crystal  functional  remark  q<sub>Hirshfeld</sub>(Al) in the product [e]  q<sub>Hirshfeld</sub>(Si) in the product [e]
the gas-phase insertion Al(CH3)3 + SiHCl → Al(SiHClCH3)(CH3)2  ωB97X-D3(BJ)  an atom bridges the metal and another atom in the product  0.40  0.19